Computed values

lutetium monosilicide (Cmcm), lutetium vacancy (V_Lu) by RPBE + dilute-defect thermodynamics (remark: the same calculation in r2SCAN missed its lab check on diffusion in compounds) → Arrhenius formation energy at 300 °C at exact stoichiometry 1.85 eV, apparent defect formation energy at 300 °C, 0.2 at.% excess Lu 3.70 eV, apparent defect formation energy at 300 °C, 0.2 at.% excess Si 0.62 eV
PdAl (P213), Al_Pd antisite paired with an Pd interstitial, lowest such form found by r²SCAN + dilute-defect thermodynamics (remark: not checked against measurements) → Arrhenius formation energy at 300 °C at exact stoichiometry 3.74 eV, apparent defect formation energy at 300 °C, 0.2 at.% excess Al 2.96 eV, apparent defect formation energy at 300 °C, 0.2 at.% excess Pd 4.53 eV
Al6Re (Cmcm), Al vacancy, site of multiplicity 8 and symmetry m.. by r²SCAN + dilute-defect thermodynamics (remark: this method missed its lab check on diffusion in compounds) → Arrhenius formation energy at 300 °C at exact stoichiometry 1.25 eV, apparent defect formation energy at 300 °C, 0.2 at.% excess Al 1.42 eV, apparent defect formation energy at 300 °C, 0.2 at.% excess Re 0.97 eV
hafnium monosilicide (Pnma), hafnium vacancy (V_Hf) by PBEsol + dilute-defect thermodynamics (remark: the same calculation in r2SCAN missed its lab check on diffusion in compounds) → Arrhenius formation energy at 300 °C at exact stoichiometry 2.34 eV, apparent defect formation energy at 300 °C, 0.2 at.% excess Hf 4.69 eV, apparent defect formation energy at 300 °C, 0.2 at.% excess Si 0.84 eV